GGA-PBE run on rock-salt BaTe (space group Fm-3m), neutral Te vacancy, 32-atom cell finished: net spin moment of the cell = 0.000 μB, largest spin moment on one atom = 0.000 μB
LDA+U run on ordered Hf0.5Ti0.5O2 (space group P-421m), F_i (q = 0) center, 24-atom host supercell (remark: doubtful) finished: net spin moment of the cell = 0.001 μB, largest spin moment on one atom = 0.000 μB
SCC-DFTB+LJ (tight binding) run on C (space group C2/m), V_C (q = 0) center (site 1 of 2), 36-atom host supercell (remark: doubtful: the moment doesn't fit the electron count, so bands are partly filled on this k-mesh) finished: net spin moment of the cell = 0.961 μB, largest spin moment on one atom = 0.205 μB
GGA-PBEsol run on Mg3Al2O6 (space group R3m), N substituting for O (site 1 of 6), 16.7% N finished: net spin moment of the cell = 1 μB, largest spin moment on one atom = 0.645 μB
GGA-PBEsol run on corundum-type In2O3 (space group R-3c), Ce_In center, 25% Ce substitution (remark: doubtful: the moment doesn't fit the electron count, so bands are partly filled on this k-mesh) finished: net spin moment of the cell = 0.712 μB, largest spin moment on one atom = 0.636 μB
r2SCAN+rVV10 run on Cr4AlCuS8 (space group I-4m2), Cd_Cr center, 1-in-8 replacement finished: net spin moment of the cell = 20 μB, largest spin moment on one atom = 2.766 μB
GGA-PBEsol run on HfSe2, neutral Se vacancy in a sheet, under +1% of biaxial strain in its plane, 36-atom cell (remark: doubtful) finished: net spin moment of the cell = 0.473 μB, largest spin moment on one atom = 0.028 μB
GGA-PBEsol run on Co3RuSi4 (space group R3), As substituting for Si (next to 6 Co, 1 Ru and 6 Si), 1 in 16 finished: net spin moment of the cell = 2.28 μB, largest spin moment on one atom = 0.202 μB